Task: estimate the transition-state theory on HSE06-D3(BJ)//r2SCAN+rVV10 result for the reaction O-H* + MoO2Cl2 → O-MoO2Cl* + HCl at a full inhibitor layer of 2,2,6,6-tetramethyl-3,5-heptanedione (enol) (bound by Hthd + OH* → C11H19O2* + H2O; 1.4 per nm²), less one molecule per cell, on amorphous SiO$_{2}$ surface with an OH density of 4.1 nm⁻² (1.45 nm² cell, gas at 10 Pa) (remark: not checked against measurements; one patch of a glass that a learned potential made; the slab has a lower form; with estimated vibrations).
Answer: log₁₀ of the net reaction rate per surface site (s⁻¹) at 250 °C, side reactions ignored 3.2, log₁₀ of the net reaction rate per surface site (s⁻¹) at 400 °C, side reactions ignored 2.3 and log₁₀ of the net reaction rate per surface site (s⁻¹) at 550 °C, side reactions ignored 1.8

Q: What does LDA give for the NbOI$_{2}$-type NbOCl$_{2}$ monolayer (at +1% biaxial strain, relaxed from a polar start) (remark: the same calculation in r2SCAN+rVV10 missed its lab check)?
A: The polar displacement of the metals along the metal-oxygen chain axis is 0.104 Å.

Task: estimate the r2SCAN+rVV10//rev-vdW-DF2 result for a cyclopentadienyl overlayer on CoSi$_{2}$(111) (Si-terminated) (1.49 nm² cell) (remark: not checked against measurements; a forced packing, past saturation).
Answer: E$_{form}$ per adsorbate (mean, 6.1 nm⁻², reference states CH$_{4}$(g), H$_{2}$(g)) 7.08 eV

Q: What does PBEsol give for B20 PtAl (r2SCAN structure)?
A: The ρ₀ × λ, isotropic constant electron mean free path is 36.3 ×10⁻¹⁶ Ω m².

Task: estimate the r2SCAN on HSE06 geometries result for a vacancy of Zn in InGaZnO4 (space group P2/m) (Ga and Zn ordered in rows, charge -1, spin 1/2, about Cs symmetry, nucleus: In with 6 O at 2.13 to 2.23 Å, 2.21 Å from the atom with the most spin, mean of 2 alike) (remark: this charge is never the stable one).
Answer: ¹¹⁵In nuclear quadrupole coupling constant 183 MHz and Voronoi spin population of the atom -0.006 electrons

Q: What does rev-vdW-DF2 give for Al_6 cluster supported on a MoS$_{2}$ monolayer (lowest form found, unreacted with the surface) (remark: the same calculation in r2SCAN+rVV10 missed its lab check; a larger cell may hold a lower, longer shape)?
A: The island binding energy per atom with respect to well-separated adatoms (> 0 if bound) is 0.71 eV, the single-atom removal energy, referenced to an isolated adatom on the surface is 1.35 eV, the formation energy per atom relative to the bulk metal is 1.12 eV, the E$_{b}$ = (E$_{slab}$ + n E$_{atom}$ − E$_{cluster}$/slab)/n is 2.23 eV, the energy required to break up into separate 4- and 2-atom clusters on the surface is 1.65 eV and the energy required to break up into separate 3- and 3-atom clusters on the surface is 2.39 eV.

Task: estimate the r2SCAN ΔSCF on r2SCAN+rVV10 geometries result for an Al atom (bonded to 3 N, and to 2 Ru and Al of the surface) of intact adsorbed Al(NMe2)3 on clean (110) surface of RuAl (coverage 1.00 per nm²) (remark: not checked against measurements).
Answer: core-level Al 2p3/2 binding-energy shift (relative to Al bonded to 3 N in gaseous Al(NMe2)3, after adding the adsorbate-free surface's work function) -0.62 eV, initial-state part of the Al 2p3/2 shift (relative to Al bonded to 3 N in gaseous Al(NMe2)3, after adding the adsorbate-free surface's work function) 1.77 eV and final-state (screening) part of the Al 2p3/2 shift (relative to Al bonded to 3 N in gaseous Al(NMe2)3, after adding the adsorbate-free surface's work function) -2.39 eV

Task: estimate the DD-RSH-CAM result for Ca incorporated on the In sublattice in Al7 In1 N8 (space group Cm, monoclinic) (an ordered alloy).
Answer: distance between Ca and its nearest neighbor N in the -1 charge state 2.17 angstrom and Ca displacement from the ideal lattice site, charge state -1 0.02 angstrom

Task: estimate the HSE06 ΔSCF on r2SCAN geometries result for a Ga atom (neighbours O at 1.79, 1.82, 1.88 and 1.96 Å; nearest metal In at 2.93 Å; 3.06 Å from the defect) at an O vacancy (charge +2; the missing O was bonded to 1 In, 1 Ga and 1 Zn; nearest metals In at 2.8 Å, Zn at 2.9 Å, Ga at 3.1 Å, In at 3.3 Å and Ga at 3.5 Å) in a-InGaZnO (In:Ga:Zn = 2:3:1) (remark: not checked against measurements; a learned potential made the glass; includes a lasting rearrangement of the glass; without the cell's charged background, about 0.2 eV higher per unit of positive charge).
Answer: Ga 2p core-level shift (CLS) from the mean Ga binding energy in the pristine film 0.51 eV

Task: estimate the ωB97X-D3(BJ) result for gaseous GeCl3(NSi2H6)⁺ (doublet, cation of: trichloro(disilylamino)germane).
Answer: Hirshfeld charge on Ge 0.50 e, per-atom Cl Hirshfeld charge -0.01 e, Hirshfeld charge on the disilylamido ligand 0.54 e, Hirshfeld atomic spin population of germanium 0.03, per-atom Cl Hirshfeld spin population 0.00 and Hirshfeld spin population on the disilylamido ligand 0.93

Q: What does rev-vdW-DF2 give for CH$_{3}$CHC* → CH$_{2}$CHC* + H* on Ru(10-15)?
A: The carbon-hydrogen distance in the activated complex (bond being broken) is 1.44 angstrom, the abs(ν$_{imag}$) at the TS, rigid slab is 788 cm^-1, the Bader charge on the adsorbate in the transition state (net) is -0.68 e and the zero-point energy contribution to the forward activation barrier is -0.09 eV.

Task: estimate the LDA result for lanthanum-doped wurtzite GaN (33.3% of cation sites) (stress-free, one quasi-random Ga32La16N48 cell) (remark: not checked against measurements).
Answer: lattice parameter a 3.394 angstrom and unit-cell parameter c 5.466 angstrom

Task: estimate the HSE06 on r2SCAN geometries result for an In atom (bonded to 6 O at 2.05 to 2.56 Å) in a-InGaZnO (In:Ga:Zn = 2:1:1) (defect-free, quenched sample 2) (remark: such values missed their lab check, which had only other elements; a learned potential made the glass).
Answer: C_Q(¹¹⁵In) 288 MHz

Q: What does r2SCAN give for a single Si vacancy at the Si-terminated RuSi(210) surface (CsCl type) (ideal cut, lowest-energy termination) (remark: not checked against measurements; this ideal face wouldn't be stable in equilibrium)?
A: The effective formation energy, measured from the perfectly stoichiometric bulk crystal at 300 °C is 0.36 eV.

Q: What does harmonic transition-state theory on rev-vdW-DF2 give for Pt(CH$_{3}$)$_{2}$(ad) + H(ad) → Pt(CH$_{3}$)(ad) + CH$_{4}$(ad) on PtSi(011) (Si termination, b < a < c) (remark: this method missed its lab check on barriers; a pose with a barely broken bond is lower; a much lower path may exist)?
A: The log10(k$_{f}$/s⁻¹) at 200 °C, per site at unit coverages is -0.2, the log10(k$_{f}$/s⁻¹) at 300 °C, per site at unit coverages is 2.1 and the log10(k$_{f}$/s⁻¹) at 400 °C, per site at unit coverages is 3.7.

Task: estimate the scalar-relativistic r2SCAN result for an isolated system of one neutral silver atom and one neutral tin atom (lowest electronic state found, positive if the Sn end is positive).
Answer: dipole moment at a separation of 0.8 Å 1.19 D, dipole moment at a separation of 0.9 Å 0.28 D, dipole moment at a separation of 1 Å -0.12 D, dipole moment at a separation of 1.1 Å 0.12 D, dipole moment at a separation of 1.2 Å 0.79 D and dipole moment at a separation of 1.3 Å 0.53 D

Task: estimate the PBEsol result for tungsten as a solute on the (100) face of Cu (space group Fm-3m, cubic) (unreconstructed, with the step along [011], on the vicinal (9 -1 1) surface with terraces 11.4 Å wide, one W per 7.6 Å of step, with W attached to the step as an adatom).
Answer: height relative to the unrelaxed step edge -0.10 angstrom, lateral distance from the unrelaxed step edge (positive towards the lower terrace) 2.44 angstrom and shortest tungsten-copper distance 2.44 angstrom

Q: What does ωB97M-V//ωB97X-D3(BJ) give for dissociative ionization of gaseous CCl by electron impact to form C⁺ + Cl + 2 e⁻ (remark: not checked against measurements)?
A: The thermochemical threshold at 0 K is 15.49 eV.

Task: estimate the r2SCAN+rVV10 result for the band of the Si-H stretch of SiH2 bonded to two Si (2 modes per cell) at the reacting site after the step Si2H6(g) → Si2H5* + H* (at two bonded surface atoms (bare Si and bare Si)) on (110)-oriented silicon with hydrogen surface termination outside the reaction site (1.3 nm² cell) (remark: the product may have lower forms).
Answer: average interatomic distance in the bonds that stretch 1.492 angstrom and longitudinal Cartesian force constant between the bonded atoms 16.0 eV/Å²

Task: estimate the HSE06+D3(BJ)//r2SCAN+rVV10 result for a single C adatom on clean α-Al$_{2}$O$_{3}$(0001) (remark: not checked against measurements).
Answer: adatom adsorption energy, E$_{ads}$ = E(slab+atom) − E(slab) − E(atom) -2.339 eV

Task: estimate the r2SCAN result for Y on In's site at the I1 stacking fault on (0001) in InN (space group P63mc) (charge 0).
Answer: Bader charge on Y at the site closest to the fault plane 2.02 e, d$_{NN}$(Y), site closest to fault plane 2.235 angstrom, Bader charge of Y far from the fault 2.02 e, distance between Y and its closest neighboring atom, far from the fault 2.235 angstrom and relaxation volume far from the fault 4.9 Å3

Task: estimate the r2SCAN ΔSCF result for an O atom (bonded to 2 Hf at 2.03 to 2.13 Å and 1 Ti at 2.08 Å; 2.8 Å from the defect's centre; 2.1 Å into the amorphous HfO2 from the electrode's outer plane) at an O vacancy (2.1 Å into the amorphous HfO2 from the electrode's outer plane) in a stack of pair of (001) TiN electrodes separated by amorphous HfO$_{2}$ and amorphous SiO$_{2}$ (stack enriched in O by 1.7 atoms/nm²) (remark: atoms' shifts narrowly missed their lab check; one small model of the interface; includes a wider rearrangement of the stack; atoms move off their sites; the shift's zero is unsure by a few tenths of an eV).
Answer: O 1s core-level shift (CLS) referenced to the average binding energy 3 to 5.5 Å from the metal in amorphous HfO$_{2}$ with the defect absent -0.87 eV

Task: estimate the ωB97M-V//PBE0-D3(BJ) result for the gas-phase reaction SiH3(OEt) → SiH3 + OEt (remark: not checked against measurements).
Answer: reaction enthalpy for bond cleavage at 298 K 457.7 kJ mol⁻¹, reaction free energy at 298 K and 1 bar 407 kJ mol⁻¹, reaction free energy at 500 K and 1 bar 370 kJ mol⁻¹ and reaction free energy at 700 K and 1 bar 334 kJ mol⁻¹

Q: What does B3LYP-D4/C-PCM give for the first transition state in the aqueous cleavage of the Si-N bond of Si(OH)-NH at a corner of the cage Si4(NH)6, whose other corners bear H (a cluster model of silicon nitride) by water (helped by H3PO4) (3 further explicit waters, etchant at 1 mol/L, associative path; at this point: Si-O forms)?
A: The d(Si–N) for the bond to the leaving group is 1.734 angstrom, the abs(ν$_{imag}$) is 86 cm^-1, the length of the partially formed Si-O bond is 2.559 angstrom and the ∠(forming bond, bond to LG) is 87 deg.